Calculated properties

Ba2GaTaO6 (P-3m1) was studied in r2SCAN, where its shear modulus equals 79 GPa and its E equals 202 GPa.
CsMgSiTe3 (C2/m) was studied in r2SCAN+rVV10, where its bulk modulus B equals 26 GPa.
MgAl2GeP4 (I-4) was studied in r2SCAN, where its bulk modulus B equals 81 GPa.
Within r2SCAN, LiCaMgPd13Si2 (P4mm) is found to have a V/N of 15 Å^3/atom.
Within r2SCAN, the (01-12) facet of gallium vanadate (P3_121) (slab: large) is found to have a ΔE_ads(H2O) with the XC functional of this run of -1.40 eV, a ΔE_ads(NH3) with the XC functional of this run of -1.77 eV and a ΔE_ad(H2O) − ΔE_ad(NH3) (XC functional of this calculation) of 0.37 eV.
CsAsO3 (Pbcm) was studied in HSE06, where its computed band gap equals 5.1 eV.
ZrPd3 (Pm-3m) was studied in PBEsol, where its computed band gap equals 0.0 eV.
Pr2SeS2 (Pnma) was studied in HSE06+D3, where its formation energy per atom equals -2.3 eV atom⁻¹.
Within r2SCAN+U, CuMoO3 (P-1) is found to have a net spin moment of 0.2 μ_B/atom.
CaUHf22O24N16 (P1) was studied in r2SCANh, where its computed band gap equals 2.6 eV.
SrAl2ThO6 (R32) was studied in TASK, where its computed E_g^dir − E_g (TASK) equals 0.06 eV.
Within r2SCAN, the (11-20) facet of Zn11VO12 (R3) is found to have an adsorption energy of intact NH3 (r²SCAN) of -1.42 eV.
Within r2SCAN+U, ZnFe5O9 (P2_1/c) is found to have a highest magnetic moment on any atom of 3.89 μB, a net magnetization of 0.00 T and a ferromagnetic stabilization energy relative to the lowest competing magnetic order of -205 meV per magnetic atom.
CsDyO2 (P6_3/mmc) was studied in HSE06, where its ρ equals 7.39 g/cm³ and its E_compound − E_competing phases equals -21 meV/atom.
Within r2SCAN, Rb2BaW2O8 (R-3m) is found to have a V/N of 18 Å^3/atom.
Within r2SCAN+rVV10, Ag2HgGeTe4 (I-42m) (remark: with most of the surface rearranged) is found to have a Wulff-shape surface energy Σγ_hkl A_hkl/ΣA_hkl of 0.36 J/m2, a fractional area of the dominant set of symmetry-equivalent faces on the Wulff polyhedron of 36 %, a flatness of the equilibrium crystal shape of 1.07, an elongation of the Wulff shape of 1, an equilibrium morphology sphericity of 0.95 and a formation energy at a particle size of 5 nm of 0.007 eV atom⁻¹.
Within r2SCAN, Ca9In10Si12O48 (F222) is found to have a V/N of 12 Å^3/atom.
ZrSn3O8 (P-42_1m) was studied in r2SCAN, where its V/N equals 12 Å^3/atom.
hafnium titanate (P2_1/c) was studied in r2SCAN, where its shear modulus equals 99 GPa and its E equals 259 GPa.
GdBi17Te17Se18S (Cm) was studied in r2SCAN+rVV10, where its ρ equals 7.00 g/cm³, its E_compound − E_competing phases equals 70 meV/atom and its cohesive energy of the solid equals 2.97 eV atom⁻¹.
Hf7B10N2 (P-6m2) was studied in PBEsol, where its shear modulus equals 226 GPa and its E equals 528 GPa.
The (001) facet of CsW6O16F5 (P1) was studied in HSE06, as a correction to r2SCAN+rVV10, where its HSE06 ionisation potential (IP) equals 10.18 eV and its EA (HSE06, most stable surface) equals 6.11 eV.
Within HSE06, as a correction to r2SCAN, the (130) facet of magnesium aluminate (Cmcm) (against: GaN) is found to have a HSE06 ionisation potential (IP) of 6.61 eV and an EA (HSE06) of -0.57 eV.
Ta3O6N (Cm) was studied in HSE06, where its formation energy per atom equals -2.7 eV atom⁻¹.